compound; space group; theory; result
cubic Hf3N4; I-43d; DFT (r2SCAN); "lattice thermal conductivity along the a axis at room temperature from the Boltzmann transport equation with r2SCAN 6.65 W/m-K; κph(300 K) parallel to b from the Peierls–Boltzmann equation at the r²SCAN level 6.65 W/m-K; κph ∥ c (300 K, BTE, r2SCAN) 6.65 W/m-K; r2SCAN BTE mean free path Λ50 at 50% thermal conductivity accumulation at room temperature 11.5 nm; isotope-pure κph at room temperature, averaged over directions (BTE, r2SCAN) 7.27 W/m-K; four-phonon scattering fraction for heat-carrying modes at room temperature from the Boltzmann transport equation with r2SCAN 5.0 %"
chalcopyrite LiInTe2; I-42d; GLLB-SC; calculated Eg,dir − Eg (GLLB-SC) 0.00 eV